Fe4Ni in Fmmm, No. 69, -1% biaxial strain parallel to (001); DFT-LDA; DOS within ~0.2 eV of EF: 0.988 states/eV per atom; spin polarization near the Fermi level: -5.22 %; maximum local spin moment: 2.493 μ_B
TaSi3Ge4 in P-43m, No. 215; GFN1-xTB (tight binding); DOS within ~0.2 eV of EF: 0.720 states/eV per atom; polycrystalline shear modulus in the Voigt-Reuss-Hill approximation: 18.86 GPa; Young's modulus (Voigt–Reuss–Hill average): 52.35 GPa; C11: 96.20 GPa; C12: 68.84 GPa; C44: 23.38 GPa
AlNbCSi in R3m, No. 160; r2SCAN meta-GGA; DOS within ~0.2 eV of EF: 0.271 states/eV per atom; Fermi-surface average of vF: 6.099 10⁵ m/s
WPd2NiSi2 in P3m1; r2SCAN meta-GGA; DOS within ~0.2 eV of EF: 0.587 states/eV per atom
YRu2P2 in I4/mmm, No. 139, -2% uniaxial deformation along [001]; r2SCAN meta-GGA; DOS within ~0.2 eV of EF: 0.341 states/eV per atom; total energy per atom referenced to zero strain: 4.383 meV/atom; applied uniaxial stress (σ > 0 for tension): -4.592 GPa
Cu2OSe in P-4m2, No. 115; PBE+D3(BJ); DOS within ~0.2 eV of EF: 0.442 states/eV per atom; Fermi-surface average of vF: 4.593 10⁵ m/s
TiMoAlC in P-3m1, No. 164, (0001) in-plane biaxial strain of +3%, no out-of-plane cell relaxation; PBE+rVV10L; DOS within ~0.2 eV of EF: 0.304 states/eV per atom
Cu4In3Sn in Pmm2, +2.4% uniaxial strain along [001]; r2SCAN meta-GGA; DOS within ~0.2 eV of EF: 0.291 states/eV per atom; applied uniaxial stress (σ > 0 for tension): 2.647 GPa
rutile ruthenium dioxide; vdW-DF2; DOS within ~0.2 eV of EF: 0.585 states/eV per atom
WMoCo2 in Cmmm, No. 65; DFT (PBE); DOS within ~0.2 eV of EF: 0.586 states/eV per atom; Fermi-surface average of vF: 4.975 10⁵ m/s
C15 CaAl2; rSCAN; DOS within ~0.2 eV of EF: 0.434 states/eV per atom
GeSi3C3Sn in Pmm2, -3% uniaxial strain along [100]; TPSS; DOS within ~0.2 eV of EF: 0.157 states/eV per atom
NbP in P-6m2; vdW-DF-C09; DOS within ~0.2 eV of EF: 0.267 states/eV per atom
W2Ta in Fmmm, No. 69; rev-vdW-DF2; DOS within ~0.2 eV of EF: 0.443 states/eV per atom; Fermi-surface average of vF: 7.792 10⁵ m/s
Cd2SeTe in P-6m2, No. 187, P = 6 GPa; DFT (PBE); DOS within ~0.2 eV of EF: 0.152 states/eV per atom; Fermi-surface average of vF: 4.210 10⁵ m/s
GeGa2Te4 in R-3m, No. 166, +0.8% biaxial strain parallel to (0001); rev-vdW-DF2; DOS within ~0.2 eV of EF: 0.414 states/eV per atom; direction-averaged in-plane stress σip (positive for tension): 0.597 GPa
La2RuAlO6 in P4/mmm, No. 123; DFT (PBEsol); DOS within ~0.2 eV of EF: 0.353 states/eV per atom
Ni2GeSi in P4/mmm, No. 123; AM05 (remark: doubtful: it relaxed to a cell whose proportions differ from the given one's by over 8%); DOS within ~0.2 eV of EF: 0.416 states/eV per atom; Fermi-surface average of vF: 5.768 10⁵ m/s
IrPtPd2Si4 in Pm; WC; DOS within ~0.2 eV of EF: 0.236 states/eV per atom
BTaSi2 in R3m, No. 160, P = 8 GPa; DFT (PBEsol); DOS within ~0.2 eV of EF: 0.372 states/eV per atom; Fermi-surface average of vF: 5.851 10⁵ m/s
Mo2Pt2Cu in I4mm, No. 107, fixed Mo2Ag2Cu cell; DFT (PBE); DOS within ~0.2 eV of EF: 0.652 states/eV per atom
Ag2CdIn in Pmm2, No. 25; DFT (PBE); DOS within ~0.2 eV of EF: 0.267 states/eV per atom; Fermi-surface average of vF: 11.41 10⁵ m/s; polycrystalline shear modulus in the Voigt-Reuss-Hill approximation: 20.37 GPa; Young's modulus (Voigt–Reuss–Hill average): 55.33 GPa; νH: 0.358; longitudinal sound speed in the polycrystalline material: 3.182 km/s
TaNbRu5Co in Immm, No. 71; DFT (PBE); DOS within ~0.2 eV of EF: 1.157 states/eV per atom; polycrystalline shear modulus in the Voigt-Reuss-Hill approximation: 124.0 GPa; Young's modulus (Voigt–Reuss–Hill average): 322.2 GPa; νH: 0.298; longitudinal sound speed in the polycrystalline material: 5.976 km/s; shear sound speed (polycrystalline): 3.202 km/s
PdNiIn3 in P3m1, +1.5% uniaxial strain along [11-20]; DFT (PBEsol); DOS within ~0.2 eV of EF: 0.311 states/eV per atom; total energy per atom referenced to zero strain: 1.377 meV/atom; applied uniaxial stress (σ > 0 for tension): 1.600 GPa